Relaxed structures from a DFT study of Sc on Hf's site next to Si on Hf's site in HfO2 (Pca21)

They can include metastable forms, forms that only their symmetry keeps from distorting, and reference structures, such as a clean host or a free molecule. Many lattices were held, and may come from another functional. Learned potentials proposed many of the starting structures, and made any amorphous part.

A supercell with the defect (46 Hf, 96 O, 1 Sc and 1 Si atoms, net moment 1 μB), relaxed in HSE06:
144
Lattice="-5.2461 -10.0602 5.0588 -5.2461 5.0301 -10.1176 5.2461 -5.0301 -10.1176" pbc="T T T"
Hf -0.193 -1.175 -17.704
O -1.419 -4.864 -16.431
O -1.409 0.189 -16.435
O -0.729 -2.168 -15.895
Hf -2.457 -6.236 -15.169
Hf 0.174 -3.855 -15.179
Hf -2.482 -1.139 -15.158
O -3.818 -5.209 -13.905
O -1.191 -4.858 -13.916
O -3.841 -0.007 -13.869
O -1.199 0.191 -13.902
O -4.532 -7.892 -13.395
O -1.891 -7.222 -13.381
O 0.694 -2.864 -13.364
O -4.518 -2.804 -13.397
O -1.932 -2.148 -13.36
Hf -2.803 -8.897 -12.676
Hf -0.17 -1.181 -12.651
Hf -5.408 -6.214 -12.642
Hf -0.168 -6.196 -12.631
Hf -2.797 -3.845 -12.642
Hf 2.435 -3.833 -12.623
Hf -2.732 1.159 -12.569
O -4.027 -10.249 -11.433
O -1.408 -9.864 -11.39
O -4.037 -5.207 -11.38
O 1.172 -5.211 -11.363
O 3.747 -4.96 -11.404
O -1.425 -4.841 -11.387
O -4.044 -0.163 -11.368
O -1.41 0.177 -11.367
O -3.325 -7.891 -10.865
O -5.933 -7.213 -10.853
O -0.701 -7.199 -10.846
O 1.912 -2.862 -10.846
O -3.328 -2.849 -10.847
O -5.947 -2.165 -10.848
O -0.71 -2.166 -10.845
O -3.341 2.162 -10.82
Hf -2.431 -11.239 -10.138
Hf -5.063 -8.894 -10.134
Hf 0.167 -8.881 -10.104
Hf -2.452 -6.206 -10.112
Hf 2.723 -6.226 -10.057
Hf -5.067 -3.853 -10.102
Hf 0.151 -3.849 -10.105
Hf -2.46 -1.188 -10.09
Hf -5.087 1.202 -10.099
O -3.829 -10.255 -8.876
O -1.215 -9.888 -8.858
O -1.205 -4.845 -8.852
O 4.019 -4.848 -8.862
O -3.791 -5.213 -8.84
O 1.393 -5.202 -8.833
O -6.351 -4.881 -8.837
O -3.837 -0.173 -8.846
O -6.452 0.19 -8.838
O -1.208 0.187 -8.815
O -1.903 -12.28 -8.361
O -4.555 -7.889 -8.333
O 0.715 -7.88 -8.306
O -7.256 -7.209 -8.313
O -1.909 -7.226 -8.331
O 3.337 -7.226 -8.316
O -4.52 -2.842 -8.301
O 0.71 -2.838 -8.328
O -7.143 -2.19 -8.335
O -1.922 -2.182 -8.329
O -4.531 2.183 -8.303
Hf -0.176 -11.23 -7.593
Hf -2.802 -8.889 -7.592
Hf 2.446 -8.899 -7.568
Hf -5.418 -6.213 -7.573
Hf -0.181 -6.201 -7.565
Hf -8.044 -3.863 -7.602
Hf -2.791 -3.852 -7.562
Hf 2.429 -3.836 -7.55
Hf -5.412 -1.171 -7.579
Hf -0.179 -1.193 -7.554
Hf -2.797 1.154 -7.551
O -9.579 -5.231 -6.575
O 1.207 -10.269 -6.317
O -4.037 -10.249 -6.339
O -1.42 -9.882 -6.327
O 1.232 -5.258 -6.322
O -4.088 -5.191 -6.318
O -6.747 -4.908 -6.317
O -1.451 -4.897 -6.343
O -4.037 -0.192 -6.312
O -1.426 0.208 -6.224
O -0.743 -12.279 -5.827
O -3.342 -7.872 -5.808
O 1.923 -7.893 -5.771
O -5.971 -7.25 -5.797
O -0.714 -7.219 -5.777
O -8.597 -2.915 -5.762
O 1.897 -2.83 -5.802
O -5.973 -2.205 -5.8
O -0.749 -2.19 -5.832
O -3.35 2.184 -5.788
O -3.309 -2.859 -5.717
Hf 0.142 -13.945 -5.096
Sc 0.143 -3.865 -5.119
Hf -2.447 -11.233 -5.048
Hf -5.051 -8.902 -5.04
Hf 0.181 -8.879 -5.05
Hf -7.677 -6.263 -5.023
Hf -2.449 -6.202 -5.04
Hf -5.071 -3.847 -5.029
Hf -2.355 -1.205 -4.977
O -9.089 -5.222 -3.889
O -3.815 -10.233 -3.819
O -1.19 -9.882 -3.8
O -3.838 -5.218 -3.787
O -6.444 -4.858 -3.785
O -1.23 -4.803 -3.774
O -3.763 -0.161 -3.781
O -0.995 0.021 -3.632
O -1.909 -12.231 -3.255
O -4.524 -7.873 -3.287
O -1.898 -7.194 -3.258
O -4.475 -2.82 -3.256
O -7.154 -7.213 -3.242
O 0.473 -2.309 -3.099
O -1.801 -2.124 -3.041
Hf -2.795 -8.879 -2.523
Hf -5.402 -6.219 -2.501
Hf -0.177 -6.166 -2.531
Hf -2.787 -3.885 -2.506
Si -0.476 -1.099 -2.228
O -4.048 -10.231 -1.317
O -1.404 -9.86 -1.271
O -4.026 -5.193 -1.268
O -1.402 -4.828 -1.242
O -3.347 -7.84 -0.784
O -5.945 -7.203 -0.724
O -3.33 -2.871 -0.7
O -0.696 -2.105 -0.742
Hf -2.444 -11.231 -0.026
Hf -2.445 -6.217 0.012
Hf -5.035 -8.916 0.062
O -3.599 -10.02 1.078
O -3.831 -5.204 1.264
O -4.516 -7.826 1.794
